First-principles data

We ran r2SCAN+rVV10 on a single N atom interacting with a perfect free-standing monolayer of 1H-WS2 (remark: not checked against measurements) and found that its further energy gain over its best ordinary site (at a site where it displaces an atom of the sheet, at coarser settings) is 1.63 eV.
We ran r2SCAN+rVV10 on a single N atom interacting with a perfect free-standing monolayer of 1H-MoS2 (remark: not checked against measurements) and found that its further energy gain over its best ordinary site (at a site where it displaces an atom of the sheet, at coarser settings) is 1.50 eV.